When BaZnGa (Imm2) is calculated with DFT (r2SCAN) (remark: metallic, and in good metals electrons carry most of the heat), the electronic thermal conductivity κ_e at 300 K estimated using the Wiedemann-Franz law is 6.8 W/(m K), the bulk modulus divided by modulus of rigidity is 2.01, the longitudinal acoustic velocity is 2.99 km s⁻¹, the shear wave velocity is 1.64 km s⁻¹, the average sound velocity is 1.83 km s⁻¹, the Θ_D is 183 K and the theoretical minimum κ_L is 0.39 W/(m K).
We ran r2SCAN+rVV10 on CsHgScBr6 (P312) and found that its in-plane (ab) hole effective mass is 4.3 m_e and its hole effective mass along c is 19 m_e.
We ran DFT (r2SCAN) on Ni2AgGa2 (P4/mbm) and found that its unscreened Drude plasma frequency ħω_p is 4.84 eV, its smallest eigenvalue of the unscreened plasma frequency tensor is 4.56 eV, its energy of the lowest-lying plasmon is 13.94 eV, its solar absorptivity of the opaque material is 45 %, its visible light transmission (VLT) through a 10 nm film is 26 % and its bandwidth of hyperbolic dispersion is 0.00 eV.
We ran DFT (r2SCAN) on TaV2C2 (R-3m) and found that its CIE L* is 78, its CIELAB a* is 1, its colour coordinate b* is 2 and its chroma in the CIE L*a*b* colour space is 2.
When BiAlO3 (R-3) is calculated with r2SCAN+rVV10, the single-crystal elastic constant C15 is 6.6 GPa.
When CoCu3Ga6 (P3m1) is calculated with DFT (r2SCAN), the wavelength of the dip in R(λ) is 520 nm and the reflectance at the dip is 54 %.
We ran DFT (r2SCAN) on ScFeCoSi2 (I-4m2) and found that its reflectance (λ = 450 nm) is 41 %, its reflectance (λ = 550 nm) is 41 %, its reflectance (λ = 633 nm) is 45 % and its reflectance (λ = 650 nm) is 47 %.
We ran DFT (r2SCAN) on La4OS4Cl2 (Cmc21) and found that its average electron effective mass is 2.80 m_e.
When ZrPtAu (Cmcm) is calculated with DFT (r2SCAN) (remark: metallic, and in good metals electrons carry most of the heat), the bulk modulus divided by modulus of rigidity is 2.64, the longitudinal acoustic velocity is 4.29 km s⁻¹, the shear wave velocity is 2.15 km s⁻¹, the average sound velocity is 2.41 km s⁻¹, the Θ_D is 274 K and the theoretical minimum κ_L is 0.69 W/(m K).
When RbTlB2Cl8 (P-3) is calculated with hybrid DFT (HSE06), the computed energy gap is 6.24 eV.
We ran r2SCAN shifted to the HSE06 gap on Al2GeO5 (Cmcm) and found that its refractive index at 589 nm for light polarized along a is 1.74, its n_b(589 nm) is 1.74 and its refractive index along the c axis at 589 nm is 1.79.
We ran DFT (r2SCAN) on WMo5 (Cmmm) and found that its W 5d projected DOS at the Fermi level (states/eV per W atom) is 0.33 and its Mo 4d projected DOS at the Fermi level (states/eV per Mo atom) is 0.46.
When C14H18CdO12S2 (P-1) is calculated with r2SCAN+rVV10, the single-crystal elastic constant C24 is -0.1 GPa, the single-crystal elastic constant C25 is 3.2 GPa, the single-crystal elastic constant C26 is -3.9 GPa, the single-crystal elastic constant C34 is -16.2 GPa, the single-crystal elastic constant C35 is 14.6 GPa and the single-crystal elastic constant C36 is -6.2 GPa.
When Sr3VO6 (Cmc21) is calculated with DFT (r2SCAN), the G is 28.3 GPa, the Young's modulus is 73.9 GPa, the Poisson ratio is 0.31, the calculated density is 4.08 g/cc, the bulk modulus is 62.0 GPa and the A_U is 0.46.
When SrVHO2 (P4/mmm) is calculated with DFT (r2SCAN), the mean Bader atomic volume of strontium is 15.6 Å³, the mean Bader atomic volume of vanadium is 8.5 Å³, the mean Bader atomic volume of oxygen is 12.6 Å³ and the mean Bader atomic volume of hydrogen is 7.3 Å³.
When CrSnSe3 (R-3) is calculated with r2SCAN+rVV10, the in-plane (ab) hole effective mass is 1.5 m_e and the hole effective mass along c is 0.79 m_e.